Simulation summary

formula, case, functional, remark, "barrier to diffusion (highest point of the easiest path through the glass, relative to the lowest site) [eV]"
TiSi2O6 in the amorphous state, "one CH4 molecule, at one cell's bottleneck, in a ring of 3 Ti, 4 Si and 7 O atoms, centred 2.17 Å from the nearest atom of the undisturbed glass, closest contact H to O 2.09 Å", PBE0-D3(BJ) on r2SCAN+rVV10 geometries, not checked against measurements; a learned potential made the glass; counted from a lower form of the glass, 1.84